{"compound": "monoclinic BiScSb2Te6", "space_group": "#8", "system": "neutral vacant Sb site (VSb) (site 2 of 2), supercell size: 30 atoms", "method": "r²SCAN+D3(BJ)", "mean outward shift of the defect site's first shell of neighbours [Å]": -0.004, "largest shift of a host atom [Å]": 0.179}
{"compound": "YSc4AlN6", "space_group": "Pm", "system": "neutral Al-on-Sc antisite (site 2 of 4), 24-atom cell", "method": "DFT-r2SCAN", "mean outward shift of the defect site's first shell of neighbours [Å]": -0.065, "largest shift of a host atom [Å]": 0.074}
{"compound": "monoclinic In8Te2Se3S3", "space_group": "#6", "system": "neutral vacant In site (VIn) (site 4 of 8), supercell size: 32 atoms", "method": "r²SCAN+D3(BJ)", "mean outward shift of the defect site's first shell of neighbours [Å]": -0.344, "largest shift of a host atom [Å]": 1.733}
{"compound": "tetragonal Al2Rh4FeMn", "space_group": "#123", "system": "neutral vacant Al site (VAl) (site 1 of 2), supercell size: 32 atoms", "method": "DFT-PBEsol", "mean outward shift of the defect site's first shell of neighbours [Å]": -0.029, "largest shift of a host atom [Å]": 0.033}
{"compound": "hexagonal In3P2As", "space_group": "#186", "system": "neutral antisite As on the In sublattice (AsIn) (next to 3 As and 1 P), supercell size: 36 atoms", "method": "DFT-r2SCAN", "mean outward shift of the defect site's first shell of neighbours [Å]": -0.003, "largest shift of a host atom [Å]": 0.080}
{"compound": "orthorhombic Ti3NbO8", "space_group": "#71", "system": "neutral vacant Ti site (VTi) (site 2 of 2), supercell size: 36 atoms", "method": "DFT-r2SCAN", "mean outward shift of the defect site's first shell of neighbours [Å]": 0.136, "largest shift of a host atom [Å]": 0.235}
{"compound": "monoclinic Al2GaAs3", "space_group": "#6", "system": "neutral antisite Al on the As sublattice (AlAs) (site 6 of 6), supercell size: 24 atoms", "method": "DFT-r2SCAN", "mean outward shift of the defect site's first shell of neighbours [Å]": 0.083, "largest shift of a host atom [Å]": 0.134}
{"compound": "tetragonal Co12NbTaTi2", "space_group": "#123", "system": "neutral vacant Co site (VCo) (next to 8 Co, 2 Ta and 2 Ti), supercell size: 32 atoms", "method": "DFT-r2SCAN", "mean outward shift of the defect site's first shell of neighbours [Å]": -0.025, "largest shift of a host atom [Å]": 0.099}